We ran hybrid DFT (HSE06) on CSi3 in P-6m2 and found that its density of states within about 0.2 eV of the Fermi level is 0.088 states/eV per atom.
We ran DFT (r2SCAN) on NiPt5Fe2 in I4/mmm ((001)-plane biaxial strain: -1.2%) and found that its density of states within about 0.2 eV of the Fermi level is 0.654 states/eV per atom, its spin polarisation near the Fermi level is -38.54 %, its largest spin moment on one atom is 3.522 μB, its energy relative to the unstrained cell is 4.009 meV/atom and its mean in-plane stress, positive in tension is -3.895 GPa.
We ran DFT (r2SCAN) on In2Al2N3As in Pm ((001)-plane biaxial strain: -2%) and found that its density of states within about 0.2 eV of the Fermi level is 0.111 states/eV per atom, its energy relative to the unstrained cell is 9.062 meV/atom and its mean in-plane stress, positive in tension is -4.830 GPa.
We ran hybrid DFT (HSE06) on Pd3Se2 in R32 (at 7.5 GPa) and found that its density of states within about 0.2 eV of the Fermi level is 0.275 states/eV per atom.
We ran rev-vdW-DF2 on ordered Hf0.5Zr0.5Rh3 in P4/mmm (constrained to the HfNbRh6 lattice) and found that its density of states within about 0.2 eV of the Fermi level is 0.818 states/eV per atom.
When Mg4Sc4ZnAg in Cmmm is calculated with DFT (LDA), the density of states within about 0.2 eV of the Fermi level is 1.175 states/eV per atom.
When AgGa3 in P4/mmm is calculated with DFT-PBEsol, the density of states within about 0.2 eV of the Fermi level is 0.372 states/eV per atom, the mean Fermi velocity is 13.01 10⁵ m/s, the elastic constant C11 is 80.65 GPa, the elastic constant C12 is 67.85 GPa, the elastic constant C13 is 67.03 GPa and the elastic constant C33 is 77.03 GPa.
We ran DFT (LDA) on Ta4Ru3Al in P4/mmm and found that its density of states within about 0.2 eV of the Fermi level is 0.963 states/eV per atom.
We ran DFT (r2SCAN) on EuMn2P2 in P-3m1 (constrained to the EuMn2As2 lattice) and found that its density of states within about 0.2 eV of the Fermi level is 0.948 states/eV per atom, its spin polarisation near the Fermi level is 45.92 % and its largest spin moment on one atom is 6.925 μB.
When HfGeP in P4/nmm is calculated with WC, the density of states within about 0.2 eV of the Fermi level is 0.325 states/eV per atom.
We ran AM05 on Co5Ni in P4/mmm and found that its density of states within about 0.2 eV of the Fermi level is 1.085 states/eV per atom, its spin polarisation near the Fermi level is -72.46 % and its largest spin moment on one atom is 1.615 μB.
When Ta2Ti2GeSi in P4mm (+2.25% shear strain between [110] and [001]) is calculated with DFT (LDA), the density of states within about 0.2 eV of the Fermi level is 0.548 states/eV per atom, the energy relative to the unstrained cell is 2.000 meV/atom and the shear stress is 1.903 GPa.
We ran PBEsol+SOC on Heusler ScPd2Sn in Fm-3m (uniaxially strained by +3% along [001]) and found that its density of states within about 0.2 eV of the Fermi level is 0.495 states/eV per atom and its mean Fermi velocity is 4.730 10⁵ m/s.
When Sr2TiAlO6 in Fm-3m is calculated with DFT (LDA), the density of states within about 0.2 eV of the Fermi level is 0.426 states/eV per atom.
We ran rev-vdW-DF2 on VPt5 in Cmmm and found that its density of states within about 0.2 eV of the Fermi level is 1.170 states/eV per atom, its spin polarisation near the Fermi level is 21.71 % and its largest spin moment on one atom is 0.696 μB.
We ran DFT-PBEsol on NbMo5 in P4/mmm and found that its density of states within about 0.2 eV of the Fermi level is 0.560 states/eV per atom, its shear modulus (Hill average) is 116.1 GPa, its Young's modulus (Hill average) is 303.8 GPa, its elastic constant C11 is 468.1 GPa, its elastic constant C12 is 166.1 GPa and its elastic constant C13 is 159.3 GPa.
When ordered Cd0.5Mg0.5Te in P4/mmm is calculated with hybrid DFT (HSE06), the density of states within about 0.2 eV of the Fermi level is 0.227 states/eV per atom and the mean Fermi velocity is 3.613 10⁵ m/s.
When PtPd in Pmmn is calculated with DFT (LDA), the density of states within about 0.2 eV of the Fermi level is 1.872 states/eV per atom and the mean Fermi velocity is 2.820 10⁵ m/s.
When SrIr2O6 in P-31m is calculated with DFT (LDA), the density of states within about 0.2 eV of the Fermi level is 0.846 states/eV per atom, the spin polarisation near the Fermi level is 20.66 % and the largest spin moment on one atom is 0.317 μB.
We ran DFT (LDA) on Mg2ZnCu2O5 in Imm2 and found that its density of states within about 0.2 eV of the Fermi level is 0.302 states/eV per atom, its spin polarisation near the Fermi level is -96.22 % and its largest spin moment on one atom is 0.565 μB.
When Ti2SSe2Te in P3m1 is calculated with rev-vdW-DF2, the density of states within about 0.2 eV of the Fermi level is 0.409 states/eV per atom.
We ran BLYP on Mo2RhCo in Pmmm (+3.6% [001] uniaxial strain, lateral dimensions fixed) and found that its density of states within about 0.2 eV of the Fermi level is 0.717 states/eV per atom and its mean Fermi velocity is 4.173 10⁵ m/s.
When HfTaAl in Ima2 is calculated with hybrid DFT (HSE06), the density of states within about 0.2 eV of the Fermi level is 0.320 states/eV per atom.
We ran DFT (LDA) on Ba3InO in Pm-3m and found that its density of states within about 0.2 eV of the Fermi level is 0.912 states/eV per atom, its shear modulus (Hill average) is 19.78 GPa, its Young's modulus (Hill average) is 51.06 GPa, its elastic constant C11 is 68.06 GPa, its elastic constant C12 is 27.03 GPa and its elastic constant C44 is 19.30 GPa.